[r²SCAN] BaSnMoO6 [#2]: volume = 14.8 Å³/atom